Computed values

trigonal Sc5BN6 (P3m1) by rev-vdW-DF2 → mean electron effective mass 0.36 m_e
orthorhombic NbCr2MoN4 (Pmm2) by PBE → calculated band gap 0.00 eV
CrPS4 (C2/m), -2.25% biaxial strain in the (001) plane, other dimensions held by LDA (remark: doubtful: the gap is so narrow that the bands may be inverted) → hole mass (harmonic mean over directions) 0.939 m_e
LaLuO3 (P3m1) by r2SCAN → elastic constant C44 69.07 GPa